Calculated properties

1. BiGaO6Te (P-31c, #163): Meep, on r²SCAN with the gap of HSE06 efficiency of one zone of a flat lens at a wavelength of 365 nm 75.5 %
2. AlGaN2 (P3m1, #156): Meep, on r²SCAN with the gap of HSE06 efficiency of one zone of a flat lens at a wavelength of 365 nm 72.7 %
3. O7Sc2Si2 (P2_1/c, #14): Meep, on r²SCAN with the gap of HSE06 efficiency of one zone of a flat lens at a wavelength of 365 nm 37.1 %
4. wurtzite MgSe (P6_3mc, #186): Meep, on r²SCAN+rVV10 with the gap of HSE06 efficiency of one zone of a flat lens at a wavelength of 365 nm 74.2 %
5. Mg3TeO6 (R-3): Meep, on r²SCAN with the gap of HSE06 efficiency of one zone of a flat lens at a wavelength of 365 nm 35.8 %
6. O6ScSr2Ta (P2_1/c, #14): Meep, on r²SCAN with the gap of HSE06 efficiency of one zone of a flat lens at a wavelength of 365 nm 63.6 %
7. Ca16N7O41Ta7Zr9 (P1, #1), gap: own, wavelength: 365, pitch: 164, height: 292: Meep, on r²SCAN efficiency of one zone of a flat lens at a wavelength of 365 nm 37.7 %
8. La2O7Sn2 (P2_1/c, #14): Meep, on r²SCAN with the gap of HSE06 efficiency of one zone of a flat lens at a wavelength of 365 nm 60.9 %